DFT results

compound  symmetry  system  method  result
tetragonal ordered CdS<sub>0.5</sub>Se<sub>0.5</sub>  P4/mmm  -  DFT (LDA)  lattice constant a 3.867 angstrom; lattice constant c 5.477 angstrom; density 6.808 g cm⁻³; average nearest-neighbour interatomic distance 2.735 angstrom; shortest nearest-neighbor distance 2.735 angstrom
LaSe  -  (001) film, about 9 Å thick  DFT-PBE  lattice constant a 4.316 angstrom; average nearest-neighbour interatomic distance 2.966 angstrom; z<sub>max</sub> − z<sub>min</sub> of the atomic positions 6.432 angstrom